Simulation summary

Formula & System & Theory & Remark & Shortest Mg-Ni distance [Å] & Shortest Mg-Al distance [Å] & Bader charge of the Mg solute [e] & Expansion normal to the boundary, relative to the clean one [Å] \\
\hline
Mg on the Ni site at the Σ3 (111)[1-10] symmetric tilt grain boundary of CsCl-type NiAl & solute coverage of 7.04 nm⁻² & DFT (r2SCAN) & the solute changed the boundary's structure & 2.68 & 2.71 & 1.58 & 0.58 \\